DFT results

| Formula | Space group | Theory | Result |
|---|---|---|---|
| Fe1 Pt3 Zn1 | C2/c, no. 15 | DFT-r2SCAN | Fe 3d PDOS per atom integrated over occupied states 6.4; Fe 3d-band center vs. E_F (occupied states) -3.83 eV; Pt 5d PDOS per atom integrated over occupied states 9.1; Pt 5d-band center vs. E_F (occupied states) -3.42 eV; Zn 3d PDOS per atom integrated over occupied states 10; Zn 3d-band center vs. E_F (occupied states) -7.35 eV |
| Cu1 Ga2 Te4 | P-42m, no. 111 | r2SCAN+rVV10 | Cu 3d PDOS per atom integrated over occupied states 9.8; Cu 3d-band center vs. E_F (occupied states) -2.39 eV; Ga 4s PDOS per atom integrated over occupied states 1.2; Ga 4s-band center vs. E_F (occupied states) -7.08 eV; Ga 4p PDOS per atom integrated over occupied states 1.9; Te 5s PDOS per atom integrated over occupied states 1.7 |
| In3 N3 Nb2 Ti4 | C2/c, no. 15 | DFT-r2SCAN | Ti 3d PDOS per atom integrated over occupied states 2.7; Ti 3d-band center vs. E_F (occupied states) -2.59 eV; Nb 4d PDOS per atom integrated over occupied states 4.0; Nb 4d-band center vs. E_F (occupied states) -2.97 eV; In 5s PDOS per atom integrated over occupied states 1.1; In 5s-band center vs. E_F (occupied states) -6.11 eV |
| ordered Sn0.5Ge0.5Te | R3m, no. 160 | r2SCAN+rVV10 | Te 5s PDOS per atom integrated over occupied states 1.8; occupied Te 5s band centre relative to the VBM -11.72 eV; Te 5p PDOS per atom integrated over occupied states 4.2; occupied Te 5p band centre relative to the VBM -3.30 eV |
| Be1 Ge2 N4 Zn1 | I-4, no. 82 | DFT-r2SCAN | N 2p PDOS per atom integrated over occupied states 4.4; occupied N 2p band centre relative to the VBM -3.19 eV |
| CoFe2(AsO4)2(OH)2·4H2O | P2_1/c, no. 14 | r2SCAN+U | Co 3d PDOS per atom integrated over occupied states 7.2; occupied Co 3d band centre relative to the VBM -1.93 eV; Fe 3d PDOS per atom integrated over occupied states 5.6; occupied Fe 3d band centre relative to the VBM -6.21 eV; H 1s PDOS per atom integrated over occupied states 0.3; occupied H 1s band centre relative to the VBM -7.29 eV |
| Rb2BO2(OH) | Pnma | DFT-r2SCAN | O 2p PDOS per atom integrated over occupied states 5.1; occupied O 2p band centre relative to the VBM -2.43 eV |
| Au2 Ge2 La1 | P4/nmm, no. 129 | DFT-r2SCAN | Ge 4s PDOS per atom integrated over occupied states 1.5; Ge 4s-band center vs. E_F (occupied states) -8.74 eV; Ge 4p PDOS per atom integrated over occupied states 2.9; Ge 4p-band center vs. E_F (occupied states) -3.52 eV |
| C25H32F6NO2PRu | P1 | r2SCAN+rVV10 | N 2p PDOS per atom integrated over occupied states 3.8; occupied N 2p band centre relative to the VBM -4.88 eV; H 1s PDOS per atom integrated over occupied states 0.7; occupied H 1s band centre relative to the VBM -5.27 eV; Ru 4d PDOS per atom integrated over occupied states 6.8; occupied Ru 4d band centre relative to the VBM -1.02 eV |
| Fe1 Mg1 Mo3 O14 V1 | P2_1, no. 4 | r2SCAN+U | O 2p PDOS per atom integrated over occupied states 4.8; occupied O 2p band centre relative to the VBM -2.39 eV |
| La1 Zn3 | Pmmn, no. 59 | DFT-r2SCAN | La 5d PDOS per atom integrated over occupied states 2.8; La 5d-band center vs. E_F (occupied states) -1.56 eV; La 4f PDOS per atom integrated over occupied states 0.1; La 4f-band center vs. E_F (occupied states) -1.29 eV; Zn 3d PDOS per atom integrated over occupied states 10; Zn 3d-band center vs. E_F (occupied states) -7.38 eV |
| BaPd4Ge | C2/m | DFT-r2SCAN | Ba 5p PDOS per atom integrated over occupied states 5.9; Ba 5p-band center vs. E_F (occupied states) -13.16 eV; Pd 4d PDOS per atom integrated over occupied states 9.4; Pd 4d-band center vs. E_F (occupied states) -2.71 eV; Ge 4s PDOS per atom integrated over occupied states 1.5; Ge 4s-band center vs. E_F (occupied states) -8.93 eV |
| Ca4 In1 Ir1 | C2/c, no. 15 | DFT-r2SCAN | Ir 5d PDOS per atom integrated over occupied states 8.8; Ir 5d-band center vs. E_F (occupied states) -2.14 eV; In 5s PDOS per atom integrated over occupied states 1.7; In 5s-band center vs. E_F (occupied states) -5.26 eV; In 5p PDOS per atom integrated over occupied states 3.6; In 5p-band center vs. E_F (occupied states) -1.15 eV |
| Ba3 Ga2 Si2 | Immm, no. 71 | DFT-r2SCAN | Ba 5p PDOS per atom integrated over occupied states 6.0; Ba 5p-band center vs. E_F (occupied states) -13.91 eV; Ga 4s PDOS per atom integrated over occupied states 1.2; Ga 4s-band center vs. E_F (occupied states) -6.60 eV; Ga 4p PDOS per atom integrated over occupied states 2.6; Ga 4p-band center vs. E_F (occupied states) -2.67 eV |
| As1 Mn1 Pd4 Pt1 | P4/mmm, no. 123 | DFT-r2SCAN | Mn 3d PDOS per atom integrated over occupied states 5.4; Mn 3d-band center vs. E_F (occupied states) -2.89 eV; Pd 4d PDOS per atom integrated over occupied states 9.2; Pd 4d-band center vs. E_F (occupied states) -2.99 eV; Pt 5d PDOS per atom integrated over occupied states 9.2; Pt 5d-band center vs. E_F (occupied states) -2.74 eV |
| Bi2 Ni1 Y5 | Pnma, no. 62 | r2SCAN+rVV10 | Bi 6p PDOS per atom integrated over occupied states 3.8; Bi 6p-band center vs. E_F (occupied states) -3.07 eV |
| CsNa2CuCl4 | Cmcm | r2SCAN+rVV10 | Cs 5p PDOS per atom integrated over occupied states 6.0; occupied Cs 5p band centre relative to the VBM -8.34 eV; Cu 3d PDOS per atom integrated over occupied states 9.9; occupied Cu 3d band centre relative to the VBM -0.59 eV; Cl 3p PDOS per atom integrated over occupied states 5.7; occupied Cl 3p band centre relative to the VBM -3.56 eV |
| Cu1 S7 Sn1 Tb3 | P6_3, no. 173 | DFT-r2SCAN | Tb 5d PDOS per atom integrated over occupied states 1.8; Cu 3d PDOS per atom integrated over occupied states 9.7; occupied Cu 3d band centre relative to the VBM -1.72 eV; Sn 5s PDOS per atom integrated over occupied states 1.2; occupied Sn 5s band centre relative to the VBM -8.71 eV; Sn 5p PDOS per atom integrated over occupied states 1.9 |
| Bi2 S1 Se2 | Pnma, no. 62 | r2SCAN+rVV10 | Bi 6s PDOS per atom integrated over occupied states 1.9; occupied Bi 6s band centre relative to the VBM -10.11 eV; Bi 6p PDOS per atom integrated over occupied states 2.3; Se 4p PDOS per atom integrated over occupied states 4.5; occupied Se 4p band centre relative to the VBM -2.02 eV; S 3p PDOS per atom integrated over occupied states 4.7 |
| Ba5Al3F19 | I4/m | DFT-r2SCAN | Ba 5p PDOS per atom integrated over occupied states 5.9; occupied Ba 5p band centre relative to the VBM -8.51 eV; Al 3p PDOS per atom integrated over occupied states 0.5; occupied Al 3p band centre relative to the VBM -3.11 eV; F 2p PDOS per atom integrated over occupied states 5.8; occupied F 2p band centre relative to the VBM -1.56 eV |
| Ag1 Au14 Bi1 | P4/mmm, no. 123 | DFT-r2SCAN | Bi 6p PDOS per atom integrated over occupied states 3.3; Bi 6p-band center vs. E_F (occupied states) -4.36 eV |
| Cu(AsF6)2 | P-1 | r2SCAN+U+rVV10 | Cu 3d PDOS per atom integrated over occupied states 9.1; occupied Cu 3d band centre relative to the VBM -2.64 eV; As 4s PDOS per atom integrated over occupied states 0.6; occupied As 4s band centre relative to the VBM -9.05 eV; As 4p PDOS per atom integrated over occupied states 0.9; occupied As 4p band centre relative to the VBM -5.12 eV |
| Br1 Cs2 I5 Ti1 | I4mm, no. 107 | r2SCAN+rVV10 | Br 4p PDOS per atom integrated over occupied states 5.4; occupied Br 4p band centre relative to the VBM -2.43 eV |
| Cu3 Ga1 La2 Zn4 | P-4m2, no. 115 | DFT-r2SCAN | Zn 3d PDOS per atom integrated over occupied states 9.9; Zn 3d-band center vs. E_F (occupied states) -7.33 eV; Ga 4s PDOS per atom integrated over occupied states 1.4; Ga 4s-band center vs. E_F (occupied states) -6.33 eV; Ga 4p PDOS per atom integrated over occupied states 2.9; Ga 4p-band center vs. E_F (occupied states) -2.50 eV |